CoAl (Pm-3m), free-standing 1.74 nm diameter [110] nanowire, 84 atoms per repeat, as Al42Co42 | DFT-PBEsol | mean change in bond length on relaxing from the ideal cut -0.5 % | largest distance between nuclei across the wire 16.7 Å
platinum silicide (Pnma), freestanding [100]-oriented nanowire, 0.98 nm in diameter,, 28 atoms/cell, cell formula Pt$_{14}$Si$_{14}$ | DFT (r2SCAN) (remark: partly reconstructed from the ideal cut) | mean change in bond length on relaxing from the ideal cut -1.6 % | largest distance between nuclei across the wire 9.0 Å
hafnium disilicide (Cmcm), freestanding [001]-oriented nanowire, 0.92 nm in diameter,, 15 atoms/cell, cell formula Hf$_5$Si$_{10}$ | DFT (r2SCAN) (remark: partly reconstructed from the ideal cut; magnetic here, unlike the bulk, perhaps spuriously) | mean change in bond length on relaxing from the ideal cut 2.8 % | largest distance between nuclei across the wire 9.3 Å
Al$_3$Hf (I4/mmm), freestanding [100]-oriented nanowire, 0.62 nm in diameter,, Al3Ti-type (D022), 7 atoms per axial period, composition Al$_5$Hf$_2$ | DFT (r2SCAN) (remark: magnetic here, unlike the bulk, perhaps spuriously) | mean change in bond length on relaxing from the ideal cut -4.6 % | largest distance between nuclei across the wire 4.3 Å
OsAl (Pm-3m), free-standing 1.47 nm diameter [100] nanowire, 38 atoms per repeat, as Al19Os19 | DFT (r2SCAN) (remark: magnetic here, unlike the bulk, perhaps spuriously) | mean change in bond length on relaxing from the ideal cut -0.8 % | largest distance between nuclei across the wire 13.9 Å
ditantalum nitride (P$\bar{3}$m1), freestanding [2$\bar{1}$$\bar{1}$0]-oriented nanowire, 1.08 nm in diameter,, 21 atoms/cell, cell formula Ta$_{14}$N$_7$ | DFT (r2SCAN) (remark: magnetic here, unlike the bulk, perhaps spuriously) | mean change in bond length on relaxing from the ideal cut -1.6 % | largest distance between nuclei across the wire 10.5 Å
purple plague (Fm$\bar{3}$m), freestanding [100]-oriented nanowire, 0.48 nm in diameter,, 6 atoms/cell, cell formula Al$_4$Au$_2$ | DFT (r2SCAN) | mean change in bond length on relaxing from the ideal cut -1.8 % | largest distance between nuclei across the wire 3.0 Å
ditungsten nitride (I4$_1$/amd), freestanding [100]-oriented nanowire, 0.57 nm in diameter,, 9 atoms/cell, cell formula W$_6$N$_3$ | DFT (r2SCAN) (remark: partly reconstructed from the ideal cut; magnetic here, unlike the bulk, perhaps spuriously) | mean change in bond length on relaxing from the ideal cut 3.5 % | largest distance between nuclei across the wire 4.5 Å